First-principles data

## Th3P4-type zirconium(IV) nitride, Rh replacing Zr, doped with 8.33% rhodium
HSE results
theoretical widest gap near the Fermi level: 1.365 eV
theoretical gap between filled and empty levels: 0.000 eV
lab value: undoped Zr3N4 (cubic Th3P4 type, I-43d): band gap 1.6 eV (direct; spectroscopy combined with theory, soft X-ray spectroscopy)

## monoclinic Fe-Pd-Pt-Ni compound Fe3Pd3PtNi2 (Cm)
GGA-PBEsol results
net moment: 1.26 μB/atom

## trigonal Sc6Sn2O (scandium tin oxide) (P-3m1), (0001) slab, 15.3 Å thick layer
GGA-PBEsol results
theoretical band gap: 0.00 eV

## trigonal Ti2HfCN2 (P-3m1), O replacing N (site 3 of 3), 1 of 16 replaced
GGA-PBEsol results
substitution energy: -1.41 eV

## cotunnite HfO2 (Pnma), Ru substituting for Hf, 1 in 8
r2SCAN+rVV10 results
substitution energy: 9.45 eV

## monoclinic HfTiSe3Te (Pm), freestanding sheet, 1 layer thick
r2SCAN+D3(BJ) results
energy of formation: -1.19 eV/atom

## cubic Co-Al compound Co7Al (Fm-3m), Rh replacing Co (next to 12 Co), 1 of 28 replaced
N12 results
density of states within about 0.4 eV of the Fermi level: 1.439 states/eV per atom
spin polarisation near the Fermi level: -54.14 %
net spin moment of the cell: 36.35 μB
largest spin moment on one atom: 1.474 μB

## orthorhombic Ba-Y-Ru compound BaY3Ru(001) surface (Pmma), 6.6 Å thick layer
PET-MAD-S 1.6 (machine-learned potential) results
surface energy: 0.53 J/m2